Computed values

hybrid DFT (HSE06) run on WHfTe3S in Cm (remark: doubtful: it includes the strain energy of another functional's geometry) finished: energy of mixing from WHfTe4 and WHfS4 in the Cm structure = 21.25 meV/atom